First-principles data

| crystal | space group | system | theory | remark | result |
|---|---|---|---|---|---|
| ceria (CeO2) | Fm-3m | Rh on Ce's site | DD-RSH-CAM | a further charge may be stable | maximum stable charge state 7 e; lowest stable defect charge state -3 e |
| wurtzite AlN | P63mc | Li on Al's site next to S on N's site, charge -1, atom: S with 1 Li at 2.18 Å and 3 Al at 2.18 to 2.21 Å, part of the defect | r2SCAN ΔSCF | such values missed their lab check, which had only other elements | S 2p BE shift referenced to the sulfur-on-nitrogen defect with charge +1 -1.63 eV; S 2p initial-state CLS vs. S_N (q = +1) -1.64 eV; final-state screening term in ΔE_B(S 2p) relative to S_N(q = +1) 0.01 eV |
| c-BN | - | Bᵢ, net spin 0 μB at charge +3 and 1 μB at charge +2 | DD-r2SCAN | one charge is never the lowest (negative U) | generalised configuration coordinate offset ΔQ between the +3 and +2 charge states 2.39 amu^½ Å; largest shift in atomic position between the relaxed +3 and +2 charge states 0.66 angstrom |
| a-Ga₂O₃ | - | Ga atom (bonded to 4 O; 3.25 Å from the defect) at interstitial H (charge +1; as a hydroxyl; nearest metals Ga at 2.4 Å, Ga at 2.7 Å, Ga at 3.1 Å, Ga at 3.3 Å and Ga at 3.3 Å) | r2SCAN | such values missed their lab check; a learned potential made the glass | ⁷¹Ga C_Q 25.3 MHz; EFG asymmetry parameter η 0.34 |
| interstitial Ag in amorphous GeSe | - | Fermi level at mid-gap | PBEsol on r2SCAN geometries | not checked against measurements; a learned potential made the glass; no lower charge was tried | q of the most stable charge state -1 e |
| A-La₂O₃ | - | Oᵢ, net spin 0 μB at charge +2 and 1 μB at charge +1, in a metastable form at charge +1 | HISS | one charge is never the lowest (negative U); one vibration describes it poorly; from an extrapolated curve; such barriers missed their lab check, and real ones can be far lower | classical electron trapping barrier from configuration-coordinate potential energy curves, defect charge +2 before capture 0.02 eV; activation barrier for capture of an electron at charge +2, Marcus model 0.00 eV |
| clean Si(001)-2×1 | - | gain peak (mostly the Ge-H stretch of GeH bonded to three Si) in the infrared difference spectrum (after less before, reacting groups only, field normal to the surface, 20 cm-1 line width) of the step SnH4(g) → SnH3* + H* (at neighbouring atoms of two dimers in one row (bare Ge and bare Ge)), 2.4 nm² cell | r2SCAN+rVV10 | the product may have lower forms | harmonic normal-mode frequency 2056 1/cm |
| bare cubic TaN(100), distorted | - | C atom (bonded to 3 H and C; one of 4 alike) of intact adsorbed SiH2(NEt2)2, coverage 0.65 per nm² | PBEsol ΔSCF on r2SCAN+rVV10 geometries | not checked against measurements; the thin slab distorts; the surface is metastable, as it has a lower form; the slab is probably too thin, so it may be 0.4 eV off; the hole is probably overscreened in this small cell | core-level C 1s binding-energy shift (relative to C bonded to 3 H and C in gaseous SiH2(NEt2)2, after adding the adsorbate-free surface's work function) -0.48 eV |
| a-InGaZnO (In:Ga:Zn = 1:3:6) | - | O atom (bonded to 1 Ga and 2 Zn; to 1 In, 1 Ga and 2 Zn without the defect; 1.82 Å from the defect) at interstitial H (charge -1; as a hydroxyl; nearest metals Zn at 2.6 Å, Zn at 2.6 Å, Zn at 2.6 Å, Ga at 2.7 Å and Zn at 2.7 Å) | HSE06 on r2SCAN geometries | such values missed their lab check; a learned potential made the glass; metals trap two of the electrons, and in HSE06 such forms are almost never as stable as charge +1; includes a lasting rearrangement of the glass | ¹⁷O quadrupolar coupling constant C_Q 4.70 MHz |
| monoclinic (P21/c) ZrO₂ with Al on 12.5% of the cation sites and compensating vacancies on 3.12% of the O sites, with the dopants clustered on neighbouring sites | - | stress-free, Zr28Al4O62 cell | r2SCAN+rVV10 | - | average Born effective charge of Al 3.37 e; average Born effective charge of Zr 5.17 e; average Born effective charge of O -2.55 e |
| bixbyite In₂O₃ | - | Be_In, C2-symmetric In site, charge +3, Be relaxed off the site, no free-carrier scattering, 1e20 defects/cm³ | r2SCAN + T-matrix and Boltzmann transport | this method missed its lab check on dopants that give free carriers | κ_lat at 300 K with the defects modeled as pure mass disorder 12.8 W/mK |
| a-InGaZnO (In:Ga:Zn = 2:1:3) | - | O atom (bonded to 1 Ga and 3 Zn at 1.90 to 2.02 Å), defect-free, quenched sample 5 | LAK on r2SCAN geometries | such values missed their lab check; a learned potential made the glass; the sign means little, as η is near 1 | ¹⁷O quadrupolar coupling constant C_Q -1.94 MHz |
| bare WO₃(001) in the monoclinic phase | - | reaction ZnEt2 → ZnEt* + Et* (dissociative adsorption), 1.08 nm² cell | r2SCAN+rVV10 | not checked against measurements; charge probably enters the slab's conduction band, so it's sensitive to the k-mesh and method | reaction energy for the lowest-energy site found, from separated reactants to product -1.78 eV |
| low-cristobalite SiO₂(101) (single-silanol coverage: 4.9 nm⁻²) | - | band of the Ge-O stretch of OH bonded to Ge (mixed with the torsion of OH bonded to Ge; one mode per cell) at the reacting site after the step Ge-O-H* + HfCl4 → Ge-O-HfCl3* + HCl (earlier: GeCl4 binds at O-H and loses Cl as HCl, then H2O replaces the grafted group's Cl with OH, releasing HCl (three times)), 1.6 nm² cell | rev-vdW-DF2 | the product may have lower forms | ⟨d⟩ of the stretching bonds 1.749 angstrom |
| Nb_4 cluster on the clean α-Al₂O₃(0001) surface | - | unreacted with the surface | HSE06+D3(BJ)//r2SCAN+rVV10 | the same calculation in r2SCAN+rVV10 missed its lab check; the flat form isn't level | ΔE(upright or heaped − flat-lying) 1.24 eV |
| the gas-phase dissociative ionization e⁻ + SiI(OMe)3 → Si(OMe)3⁺ + I + 2 e⁻ | - | - | CCSD(T)//ωB97X-D3(BJ) | not checked against measurements | thermochemical threshold E_th(0 K) 9.59 eV |
| the reaction PH3* → PH2* + H* on Cu(111) | - | - | RPBE//rev-vdW-DF2 | - | transition-state energy relative to the adsorbed reactant 0.75 eV; E_a,app (from the gas-phase reactant) 0.49 eV |
| 2H-MoS2 | P63/mmc | interstitial Ti | HSE06 | a lower state may be missing; a less sure level; less sure for a partly filled d or f shell; a charge may not be stable; this method missed its lab check | trap level E_t − E_v (+2/+3) 0.04 eV |
| reaction Rh(acac)(cod)* → Rh(cyclo[CH2CH2CHCHCH2CHCHCH])(acac)* + H* on Rh(211) precovered with 7.9 NH per nm² | - | 1.78 nm² cell, acac: acetylacetonate, cod: 1,5-cyclooctadiene | RPBE//rev-vdW-DF2 | the surface itself rearranges; any barrier to entering the layer is left out | E_a,app (from the gas-phase reactant) 2.15 eV |
| the gas-phase dissociative electron attachment e⁻ + NiMe2(tmeda) → NiMe2⁻ + tmeda | - | tmeda: tetramethylethylenediamine | B2GP-PLYP-D3(BJ)//ωB97X-D3(BJ) | not checked against measurements; spin-contaminated | thermochemical threshold E_th(0 K) 0.55 eV |
| atomic N adsorbed on bare zinc-blende ZnS(110) | - | coverage 0.82 per nm² | r2SCAN+rVV10 | this method missed its lab check; a bond of the surface opens | E_ads (negative for stable adsorption) -2.15 eV; E_ad referenced to 0.5 N₂ 2.64 eV |
| diamond-cubic Ge | Fd-3m, No. 227 | S_Ge–In_Ge complex, at the measured lattice, charge 0, spin 1/2, about C3v symmetry, nucleus: Ge with 4 Ge at 2.45 to 2.46 Å, 2.45 Å from the atom with the most spin, mean of 6 alike | PBEsol on HSE06 geometries | the cell is far too small for this state; sensitive to the k-mesh | ∫(ρ↑ − ρ↓) dV over the atom's Voronoi cell 0.013 electrons |
| interstitial oxygen near the interface between amorphous Al₂O₃ and the underlying amorphous InGa₃Zn₂O₈ | - | 5.4 Å into the amorphous Al2O3 from interface 1, bonded to 1 Al + 1 O at charge 0, bonded to 3 Al at charge -2 | TASK | one site in one model; a metastable level in HSE06; the same calculation in HSE06 missed its lab check | thermodynamic transition level ε(0/-1) relative to the valence band maximum of amorphous InGa₃Zn₂O₈ 1.32 eV; thermodynamic transition level ε(-1/-2) relative to the valence band maximum of amorphous InGa₃Zn₂O₈ 0.29 eV |
| elementary step SiHF₂* + * → SiF₂* + H* on Ir(100) | - | - | r2SCAN+rVV10//rev-vdW-DF2 | not checked against measurements | reaction energy at infinite separation of the adsorbed species -1.44 eV |